Calculations on Cd1 Mo1 Pt2 (P4/mmm) with PBEsol yield a calculated band gap of 0.0 eV.